formula  functional  decimal logarithm of the specific contact resistivity in ohm cm²
P for Si in plane 1 (site 1, with 1 Ti, 1 Ge and 2 Si as neighbours) at a contact of amorphous Ti0.50(Si,Ge)0.50 on Si0.5Ge0.5, sample 3  a tunnelling model on HSE06+SOC  -8.88
phosphorus incorporated in the film on the silicon site surrounded by 3 yttrium and 3 silicon atoms (site 3) in sample 4 of silicon contacted with amorphous Y₀.₃₃Si₀.₆₇  a tunnelling model on r²SCAN (VASP, relaxed)  -8.77
Al in a void of the film (site 1, with 2 Ti and 6 Si as neighbours) at a contact of amorphous Ti0.50Si0.50 on Si, wide sample 3  a tunnelling model on HSE06+SOC  -8.06
In-for-Si substitution in layer 2 of a-Ti₀.₆₂Si₀.₃₈/Si interface sample 2 (site 3, NN: 1 Ti + 4 Si)  a tunnelling model on HSE06+SOC  -8.84
Al_Si point defect in layer 1 of Si₀.₅Ge₀.₅/a-Ti₀.₃₃(Si,Ge)0.67 interface sample 2 (site 2, coordination environment: 1 Ti, 2 Ge, 2 Si)  a tunnelling model on HSE06+SOC  -9.13
antimony impurity in a cavity of the amorphous Zr₀.₅₀Si₀.₅₀ overlayer at its contact with the silicon substrate (site 2, neighbouring 4 Zr and 5 Si, sample 2)  a tunnelling model on HSE06+SOC  -8.90
Sn for Ge in plane 1 (site 3, with 1 Ti, 2 Ge and 1 Si as neighbours) at a contact of amorphous Ti0.33(Si,Ge)0.67 on Si0.5Ge0.5, sample 2  a tunnelling model on HSE06+SOC  -8.49